Crystal; Space group; Method; Calculated bandgap energy [eV]
GdHS; P63/mmc, No. 194; r²SCAN; 2.32